Calculated properties

HSE06 gives Cd_Hf in monoclinic HfO2 (net magnetization 0 μB (q = 0), 1 μB (q = -1)) (remark: a lower electronic state was found; one charge is never the lowest (negative U); one vibration describes it poorly; the host also self-traps holes; from an extrapolated curve; such barriers missed their lab check, and real ones can be far lower) an activation barrier for capture of a hole at charge -1, Marcus model of 0.24 eV.